Computed values

Formula & Symmetry & System & Functional & Remark & Result \\
\hline
ZrTiSi & I4/mmm & +2.4% biaxial strain in the (001) plane, other dimensions held & PET-OMat-S (machine-learned potential) & without LO-TO splitting & highest-frequency Γ mode without LO–TO splitting 308 1/cm \\
ordered TiTa₀.₅Nb₀.₅C₂ & P2/m, No. 10 & - & GGA-PBEsol & - & atomic volume 10 Å^3/atom \\
ordered Sc₀.₅Al₀.₅N & C2/m, No. 12 & +2% strain along [100], no Poisson relaxation & TM & - & strain energy E_s 5.560 meV atom⁻¹; tension-positive uniaxial stress 9.459 GPa \\
Li₃ClBr₂ & Imm2, No. 44 & - & r²SCAN & - & maximum phonon frequency at Γ (simulation cell) 370.4 1/cm \\
BaCaAg2AsP & C2/m & - & GGA-PBEsol & - & lowest q = 0 optical phonon frequency ν_opt (minus sign if imaginary) 43.89 1/cm \\
Sr₄HfPbO₈ & P2/m, No. 10 & applied [001]–[010] shear of +2.25% & PET-MAD-S 1.6 (machine-learned potential) & - & strain energy E_s 1.526 meV atom⁻¹; shear stress τ 1.422 GPa \\
Li2Be2PBi & P4mm & - & DFT-LDA & - & calculated E_g 0.3 eV \\
O1-NiO₂ & P-3m1, No. 164 & applied [1-100]–[0001] shear of +3.6% & HSE06+D3 & - & nearest-neighbor distance averaged over all atoms 1.846 Å; shortest O–X distance (X in the first shell) 1.846 Å; longest O–neighbour distance in the first coordination sphere 1.847 Å \\
Mg₅ZnO₆ & R32, No. 155 & +0.5% equibiaxial strain in (0001) & PET-OMat-S (machine-learned potential) & - & atomic volume 12 Å^3/atom \\
Ca₂RhAuN & P4/mmm, No. 123 & - & SG4 & - & E_form -0.7 eV per atom \\
Mo₃Ge & P4/mmm, No. 123 & - & HSE & - & atomic volume 15 Å^3/atom \\
Li₂AlF₆ & P-3m1, No. 164 & - & SevenNet-l3i5 (machine-learned potential) & - & C44 1.12 GPa; Poisson's ratio (Voigt–Reuss–Hill average) 0.377 \\
AgHSe & Aem2, No. 39 & +3% (100) biaxial strain, out-of-plane dimension fixed & r2SCAN+D3(BJ) & without LO-TO splitting & highest-frequency Γ mode without LO–TO splitting 2354 1/cm \\
V₂MoPd & P4/nmm, No. 129 & - & GGA-PBEsol & - & lowest q = 0 optical phonon frequency ν_opt (minus sign if imaginary) 53.65 1/cm; 300 K lattice-scattering resistivity in the basal plane 18.79 μΩ-cm; phonon-limited electrical resistivity ρ_c at room temperature 33.77 μΩ-cm; λ 0.436; electron MFP at room temperature 6.361 nm \\
ordered Cd₀.₂₅Zn₀.₇₅S₀.₅Se₀.₅ & Amm2, No. 38 & - & r2SCAN+rVV10 & - & E_form -0.9 eV per atom \\
Na₂PbHgCl₆ & R3, No. 146 & uniaxial strain ∥ [1-100]: -0.75% & rSCAN & - & calculated lowest direct bandgap 3.067 eV \\
NbRh₅ & Cmmm, No. 65 & +2.4% (001) biaxial strain, out-of-plane dimension fixed & PET-OMAD-S (machine-learned potential) & - & lowest q = 0 optical phonon frequency ν_opt (minus sign if imaginary) 126.8 1/cm \\
PbSiGe6 & I-4 & +2% biaxial strain in the (001) plane & GGA-PBEsol & - & electronic DOS in a window of about ±0.2 eV centered on the Fermi energy 0.044 states/eV per atom; strain energy E_s 6.213 meV atom⁻¹; mean in-plane stress (negative in compression) 1.955 GPa \\
CaAg₂SnSe₄ & I-4, No. 82 & - & GGA-PBEsol & doubtful & orientationally averaged effective hole mass (harmonic average) 0.321 m₀ \\
Cs₂Pd₂CoS₄ & Fmmm, No. 69 & - & r2SCAN+rVV10 & - & atomic volume 25 Å^3/atom \\
ZrV3Ru4 & Im-3m & - & RPA@PBEsol & doubtful: it includes the strain energy of another functional's geometry & mixing energy relative to VRu and ZrRu in the Pm-3m structure 50.82 meV atom⁻¹ \\
LiGaTe₂ & P-4m2, No. 115 & - & PET-MAD-S 1.6+D3(BJ) (machine-learned potential) & - & lowest q = 0 optical phonon frequency ν_opt (minus sign if imaginary) 59.96 1/cm; direction-averaged lattice contribution to the thermal conductivity at room temperature 11.86 W/(m K); lattice thermal conductivity perpendicular to the c axis at room temperature 14.74 W/(m K); lattice contribution to the c-axis thermal conductivity at room temperature 6.103 W/(m K); Tr(κ_L)/3 at room temperature with zero isotopic mass variance 12.39 W/(m K) \\
CaLaCuGa & F-43m, No. 216 & - & HSEsol & without LO-TO splitting & highest-frequency Γ mode without LO–TO splitting 182 1/cm \\
Mo₂CoB₂ & Immm, No. 71 & +0.5% equibiaxial strain in (001) & GGA-PBEsol & - & lowest q = 0 optical phonon frequency ν_opt (minus sign if imaginary) 220.4 1/cm \\
InAl3As4 & P3m1 & - & GGA-PBEsol & - & E_form -0.4 eV per atom \\
Au₃NbSe₃Te & R3m, No. 160 & - & r²SCAN & - & D_calc 7.630 g/cm^3; nearest-neighbor distance averaged over all atoms 2.553 Å; cell length a 8.768 Å; unit-cell parameter c 10.28 Å; mean Au-site bond distance (CN = 6) 2.769 Å \\
CaScCu₂Pb₂ & P-3m1, No. 164 & - & HSE & - & lowest q = 0 optical phonon frequency ν_opt (minus sign if imaginary) 58.01 1/cm \\
ordered MgP₀.₅As₁.₅ & Cmc2₁, No. 36 & - & GGA-PBEsol & - & modulus of rigidity (Hill average) 17.44 GPa; modulus of elasticity (Hill average) 47.05 GPa; Poisson's ratio (Voigt–Reuss–Hill average) 0.349; polycrystalline longitudinal sound velocity 4.645 km s⁻¹; transverse acoustic velocity v_T in polycrystalline form 2.238 km s⁻¹ \\
ScInSb₂Te₆ & R3m, No. 160 & - & LAK & - & electronic DOS in a window of about ±0.2 eV centered on the Fermi energy 0.194 states/eV per atom \\
CaLa₂PtAl₃Ge₂ & Amm2, No. 38 & - & AM05 & - & electronic DOS in a window of about ±0.2 eV centered on the Fermi energy 0.431 states/eV per atom \\
InAl₂P₂Sb & I-4m2, No. 119 & - & PET-OMat-S (machine-learned potential) & - & E_form -0.3 eV per atom \\
Ba₂Mg₂As₂O & P6₃/mmc, No. 194 & - & GGA-PBEsol & - & C13 27.62 GPa; C33 81.87 GPa; C44 40.29 GPa; Poisson's ratio (Voigt–Reuss–Hill average) 0.252; polycrystalline longitudinal sound velocity 4.450 km s⁻¹; transverse acoustic velocity v_T in polycrystalline form 2.564 km s⁻¹ \\